- Nb(110) with a terrace Br density of 3.3 per nm², etch step *NbBr + *Br → NbBr2(g) (the Nb is an adatom, and takes Br from the terrace), 1.23 nm² cell: rev-vdW-DF2//r²SCAN+rVV10 (remark: not checked against measurements) reaction energy (to the adsorbed products, before desorption) -0.10 eV
- dissociation of gas-phase NbOF₃⁺ into NbF₃⁺ and O: ωB97M-V//ωB97X-D3(BJ) (remark: not checked against measurements) dissociation energy at 0 K 3.79 eV
- unsupported (101) nanosheet comprising 8 cationic layers of orthorhombic Pca21-HfO₂, polar axis c, at +3% biaxial strain, bare: LDA on r²SCAN+rVV10 geometries (remark: not checked against measurements; includes the effect of the field from its faces' net charge; it may have no barrier to the lower form; only metastable) excess energy per surface area (mean of both faces, relative to the equally strained crystal) 1.919 J/m², energy relative to the bulk monoclinic (P21/c) phase without strain 727.0 meV per cation
- amorphous InGaZnO₄ with 6.9 OH/nm², MoO2Cl2 adsorbed on a full inhibitor layer of aniline (bound by aniline + OH* → C6H6N* + H2O; 4.3 per nm²), less one molecule per cell,, 1.16 nm² cell: r²SCAN+rVV10 (remark: one patch of a glass that a learned potential made; the slab has a lower form) shortest distance from the molecule's Cl to the surface's H 2.22 Å, shortest distance from the molecule's O to the surface's H 1.63 Å, shortest distance from the molecule's Mo to the surface's O 2.08 Å, height of the precursor's Mo above the undisturbed layer's top heavy atom -2.1 Å, net Bader charge of the adsorbed molecule -0.24 e
- zinc-blende InP (F-43m), Ge on P's site, charge -1, atom: P with 4 In at 2.54 to 2.58 Å, 4.2 Å from the defect: PBEsol ΔSCF on r²SCAN geometries (remark: such values missed their lab check, which had only other elements; one k-point can split like atoms by about 0.3 eV) core-level P 2p binding-energy shift (relative to the perfect crystal) -0.27 eV
- the gas-phase dissociative ionization e⁻ + EtCp → C5H4 (SMILES [C]1C=CC=C1) + C2H5⁺ + 2 e⁻, parent molecule: ethylcyclopentadienyl radical: B2GP-PLYP-D3(BJ)//ωB97X-D3(BJ) (remark: not checked against measurements) thermochemical threshold energy at 0 K 12.47 eV
- interstitial iron within the layer of free-standing single-layer 2H-WS₂: dielectric-dependent range-separated hybrid r²SCAN (remark: a further charge may be stable) highest stable charge 1 e, lowest stable charge -1 e
- YAl3N4 (Cm), La on Y's site, an ordered alloy, in the growth that favours it most, with chemical potentials relative to the elements of -2.05 eV for La and -2.89 eV for Y: r²SCAN with HSE06 band edges + a polaron self-interaction correction (remark: the host itself is unstable; the chemical potentials are unsure; not checked against measurements) formation energy with Fermi level at valence band top (charge +1) 0.34 eV
- F in place of one Ti atom 2.2 Å below the TiN(100) surface, F relaxes off the site: BEEF-vdW on rescaled rev-vdW-DF2 geometries (remark: the same calculation in rev-vdW-DF2 missed its lab check on pure metals; metastable, as a structure with a displaced host atom lies lower) substitution energy (F taken from gaseous HF minus ½ H2, Ti returned to solid Ti) 5.21 eV
- bare Ru(0001), reaction Hf(NEtMe)4 → C12H31HfN4* + H* (by C-H scission; Hf(NEtMe)4 = tetrakis(ethylmethylamido)hafnium) at a full inhibitor layer of bis(dimethylamino)dimethylsilane (bound by SiMe2(NMe2)2 → SiC6H17N2* + ½ H2; 1.9 per nm²), less one molecule per cell,, 1.57 nm² cell: optB88-vdW//r²SCAN+rVV10 (remark: not checked against measurements) transition-state energy (relative to the separated reactants) -0.62 eV, activation barrier (from the adsorbed state) 0.96 eV, shift of the transition-state energy by the inhibitor (inhibited less uninhibited surface, each at its best site) 2.01 eV, reaction energy (from the separated reactants to the adsorbed products) -1.27 eV
- ZnO:Mg (16.7 cat%), layered hexagonal structure with the layers fixed flat, clamped to the wurtzite phase's (0001) plane at -3% biaxial strain, one quasi-random Zn40Mg8O48 cell: LDA (remark: not checked against measurements) energy relative to the wurtzite film 376.0 meV per formula unit
- Si(OH)₃-NH₂ + H2O reaction in aqueous solution (Si–N cleavage, silicon nitride cluster model), 2 further explicit waters, in pure water, associative path: ωB97M-V/SMD//B3LYP-D4 (remark: this method missed its lab check) Gibbs energy of the reactant complex relative to the separated reactants (25 °C) 10.0 kJ/mol, Gibbs energy of the first transition state relative to the separated reactants (Si-O forms and 2 H transfers, 25 °C) 60.3 kJ/mol, Gibbs energy of the intermediate relative to the separated reactants (adduct, 25 °C) -7.1 kJ/mol, Gibbs energy of the second transition state relative to the separated reactants (Si-N breaks, 25 °C) 4.2 kJ/mol, Gibbs energy of the product complex relative to the separated reactants (25 °C) -35.1 kJ/mol